1. Sr2HfTiO6 (space group P4/mmm), at 10 GPa: PBEsol median photon energy of the optical transitions 7.435 eV
2. M'-lutetium tantalate, -0.75% biaxial strain in the (010) plane: HSE06 (remark: doubtful: the result may have an error that comes from the set-up or the analysis) median photon energy of the optical transitions 10.70 eV
3. Ag2HgGeS4 (space group Pmn21), on the lattice of Ag2HgGeSe4: mBEEF median photon energy of the optical transitions 4.359 eV
4. BaSrAgSb (space group F-43m): LDA median photon energy of the optical transitions 0.888 eV
5. Ge2SiN4 (space group I-42d), +2% uniaxial strain along [001]: PBEsol median photon energy of the optical transitions 8.387 eV, strain-induced change in total energy 2.396 meV/atom, uniaxial stress (+ tensile, − compressive) 3.689 GPa
6. CuNbO3 (space group R-3): EV93 median photon energy of the optical transitions 2.386 eV
7. LaAlSe2 (space group Cm), at 6 GPa: evGW0@r2SCAN median photon energy of the optical transitions 5.004 eV
8. perovskite bismuth indate (space group Pna2_1), +2.25% biaxial strain in the (100) plane, other dimensions held: r²SCAN median photon energy of the optical transitions 6.324 eV, strain-induced change in total energy 8.000 meV/atom, direction-averaged in-plane stress σ_ip (positive for tension) 4.192 GPa
9. SrB2PtO6 (space group R-3): LAK median photon energy of the optical transitions 7.760 eV
10. HgZn7S6Se2 (space group P3m1): PBEsol median photon energy of the optical transitions 5.614 eV, hole eff. mass (directional harmonic avg.) 0.500 m_e
11. Fr3CsBrCl3 (space group Amm2): mBEEF median photon energy of the optical transitions 11.53 eV
12. InAl2As3 (space group Cm), Imm2 order: HSE06 median photon energy of the optical transitions 5.017 eV, E − E(Cc ordering) 1.298 meV/atom
13. AgSbO2 (space group Pma2): TM median photon energy of the optical transitions 4.712 eV
14. SrZnF4 (space group I41/a), +0.5% biaxial strain in the (100) plane: PBEsol median photon energy of the optical transitions 12.89 eV, strain-induced change in total energy -0.022 meV/atom, direction-averaged in-plane stress σ_ip (positive for tension) 0.352 GPa
15. BaAu2SiS3Se (space group P1), on the lattice of BaAg2SiS3Se: r²SCAN median photon energy of the optical transitions 5.343 eV
16. In4S2Se3Te (space group Pm): HLE17 median photon energy of the optical transitions 4.180 eV